crystal	symmetry	case	theory	remark	result
monoclinic InNF	C2/m, No. 12	-	sX-LDA	doubtful: it relaxed to a cell whose proportions differ from the given one's by over 8%	CBM effective mass 0.52 m_0
NiAs-type scandium monotelluride	-	ε<sub>biax</sub> = -1% in the (10-10) plane	SevenNet-0 (machine-learned potential)	-	volume 25.4 Å3/atom